First-principles data

matlockite-type strontium fluorochloride by r²SCAN -> ρ 3.97 g/cc, E_compound − E_competing phases -57 meV per atom, cohesive energy 4.93 eV atom⁻¹